Computed values

With r2SCAN, we obtain for CdP4 (space group P21/c, #14) a Debye temperature from elastic constants of 353.3 K. Calculations on SnSi5 (space group Imm2, #44) with MACE-MPA-0 (machine-learned potential) yield a Debye temperature from elastic constants of 412.9 K.